LDA + Landauer transport predicts that Co on the Al site at the Σ3 (112)[11̄0] symmetric tilt grain boundary of CsCl-type NiAl (2.49 solute atoms per nm²) (remark: the same calculation in r2SCAN missed its lab check on pure metals' clean boundaries; the functionals differ widely on the added resistance; what a magnetic solute adds depends strongly on the functional; may not be converged) has a specific resistance of one spin channel alone (spin up) of 0.739 fΩ m² and a specific resistance of one spin channel alone (spin down) of 1.10 fΩ m².
PBEsol + Landauer transport predicts that the RuAl(110)/O/RuAl(110) sandwich (CsCl-type RuAl, 14.3 O atoms per nm²) (listed from the bottom up, close-packed rows parallel) (remark: the same calculation in r2SCAN missed its lab check on sharp joins of pure metals; an idealized interface; its magnetic state is unsure; a lower structure may exist) has a specific resistance of one spin channel alone (spin up) of 12.0 fΩ m² and a specific resistance of one spin channel alone (spin down) of 12.0 fΩ m².
r²SCAN + Landauer transport gives the Co-doped (101̄2)[12̄10] symmetric tilt grain boundary in hcp Ru (substituting for Ru, 1.46 solute atoms per nm²) (remark: this method missed its lab check on pure metals' clean boundaries; what a magnetic solute adds depends strongly on the functional; the functionals differ on the solute's moment; may not be converged) a specific resistance of one spin channel alone (spin up) of 1.04 fΩ m² and a specific resistance of one spin channel alone (spin down) of 1.06 fΩ m².
LDA + Landauer transport gives Co at the Σ7 (321) symmetric tilt boundary with a [1̄11] tilt axis in fcc rhodium (substituting for Rh, 3.7 solute atoms per nm²) (remark: the same calculation in r2SCAN missed its lab check on pure metals' clean boundaries; what a magnetic solute adds depends strongly on the functional; may not be converged) a specific resistance of one spin channel alone (spin up) of 0.891 fΩ m² and a specific resistance of one spin channel alone (spin down) of 1.01 fΩ m².